formula & space group & theory & ε$_{2}$^inter(3 eV) & ε$_{2}$^inter(5 eV) \\
\hline
Ti$_{2}$Ni$_{2}$Pd$_{2}$InAl & P$\bar{4}$m2, tetragonal & r²SCAN & 17 & 9.8 \\